DFT results

AuCuSn8 in C222, (010)-oriented surface, 11.8 Å thick | PBE | workfunction: 4.0 eV
LaMn2Si2 in I4/mmm, (101)-oriented surface, 7.4 Å thick | BLYP | workfunction: 4.0 eV
Hf2PtCu in P4/mmm, (110)-oriented surface, 9.4 Å thick | r2SCAN | workfunction: 4.1 eV
Sb2SeTe2, Bi on the Se site (Bi_Se) in a sheet, +1.2% in-plane biaxial strain, 1 in 7 substituted | PBE | workfunction: 4.8 eV
ordered Ta0.5Nb0.5As0.5P0.5 in Imm2, (100)-oriented surface, 10.1 Å thick | PBE | workfunction: 4.7 eV
ReRu in R-3m, (11-20)-oriented surface, 9.5 Å thick | PBEsol+SOC | workfunction: 4.4 eV
TiRuO4 in P-421m, (100)-oriented surface, 4.7 Å thick | PBE | workfunction: 6.2 eV
L10 PdHg, (110)-oriented surface, 8.5 Å thick | LDA | workfunction: 4.8 eV
white tin (elemental tin), (100)-oriented surface, 14.6 Å thick | PBEsol | workfunction: 4.2 eV; vs measured: work function 4.4 eV ((100) face)
NbSnS4, Al substituting for Sn in a sheet, 25% Al | LDA | workfunction: 6.0 eV
Li3Al2 in R-3m, (0001)-oriented surface, 9.4 Å thick | LDA | workfunction: 4.0 eV
aluminium (Al), (10-10)-cut slab, approximately 7 Å thick, with Ag on the outermost Al sites | MS2 | workfunction: 4.3 eV